Computed values

PBEsol run on Cs3IrH6 (space group Fm-3m), (110) surface, 6.3 Å film finished: EA = 1.2 eV
PBEsol run on CuKCl2, (11-20) slab, about 10 Å thick (on the ordered crystal's own axes) finished: VBM depth below vacuum = 5.3 eV
r2SCAN run on Ba3Ga3Si2TaO14 (space group P321), Ge_{Ga}, 1 in 6 finished: total spin moment m_s of the cell = 1 μ_B, maximum atom-resolved spin moment = 0.177 μ_B
LDA run on MnCaF6(010) slab (space group C2/m), 11.4 Å film finished: maximum atom-resolved spin moment = 2.779 μ_B
PET-OMat-S (machine-learned potential) run on TiZr2Co2Ge4 (space group Cm) finished: heat of formation = -0.6 eV atom⁻¹
PBEsol run on Sn2Ag2Ba (space group I4/mmm) finished: heat of formation = -0.4 eV atom⁻¹
HSE06 run on Cu3Ir2(10-11) slab (space group R-3m), 9.2 Å film finished: N(E) within ~0.2 eV of E_F = 0.529 states/eV per atom
r2SCAN+SOC run on Mo2WTa2 (space group Fmm2) finished: heat of formation = -0.1 eV atom⁻¹
HISS run on Pt3Zr2Si4 (space group P21/c), Vac_{Si}^0 (11-fold site), 36-atom cell (remark: doubtful: the cells may differ in a second way, such as a distortion that only some of them made, so their differences needn't come from the stated change) finished: N(E) within ~0.4 eV of E_F = 0.290 states/eV per atom
PBEsol run on Ir2MnTa (space group P4/mmm), Pb_{Ta}, 1 in 8 finished: N(E) within ~0.4 eV of E_F = 0.749 states/eV per atom, spin polarisation in the vicinity of the Fermi level = -28.63 %, total spin moment m_s of the cell = 16.19 μ_B, maximum atom-resolved spin moment = 2.380 μ_B
BLYP run on L12 SnNi3, W_{Sn}, 1 in 8 (remark: doubtful: it includes the strain energy of another functional's geometry) finished: substitution energy E_sub = -0.3 eV
r2SCAN+rVV10 run on Sn3Co2(0001) slab (space group P63/mmc), 6.3 Å film (remark: doubtful) finished: N(E) within ~0.2 eV of E_F = 0.573 states/eV per atom